Formula; Symmetry; Case; Method; Remark; Result
SrAu2Sn2; P4/nmm; r2SCAN structure; r2SCAN; -; "product of bulk resistivity and electron mean free path for current along a, with constant mean free path 13.5 ×10⁻¹⁶ Ω m²; (ρ₀λ)_c, constant mean free path 23.6 ×10⁻¹⁶ Ω m²; resistivity-mean free path product ρλ in the constant-λ approximation (from the orientationally averaged conductivity) 15.7 ×10⁻¹⁶ Ω m²"
amorphous InGaZnO4 generated with a cooling rate of 270 K/ps; -; In atom (bonded to 5 O at 2.06 to 2.29 Å), quenched structure 8, no defects; r2SCAN; "such values missed their lab check, which had only other elements; a learned potential made the glass"; "QCC C_Q for In-115 194 MHz; quadrupolar asymmetry parameter η_Q 0.68"